* Cs2CaCu3F12 [R-3m]: r2SCAN mean Bader charge on cesium atoms 0.95 e, mean Bader charge on calcium atoms 1.69 e, mean Bader charge on copper atoms 1.68 e, mean Bader charge on fluorine atoms -0.72 e